Within r²SCAN+rVV10, a full inhibitor layer of aniline (bound by aniline → C6H6N* + H*, opening a bond of the surface) on Si0.5Ge0.5(100) with OH on the Si end and H on the Ge end of each dimer, placed on alternate sides of the row (surface cell area 1.22 nm², 3.3 molecules nm⁻²) (remark: this layer may not form) is found to have a mean N-Si bond length to the surface of 1.76 Å, a mean Q_Bader of a molecule's largest adsorbed fragment of -0.79 e and a change in surface dipole moment per simulation cell from the uninhibited surface (positive when its positive end faces outward) of 0.16 e Å.